Simulation summary

| Crystal | Symmetry | Functional | Minimum optical phonon frequency ω$_{min}$ at the Γ point (imaginary modes negative) [cm⁻¹] |
|---|---|---|---|
| CaMgSb2 | Pmmn | PET-OMAD-S (machine-learned potential) | -54.57 |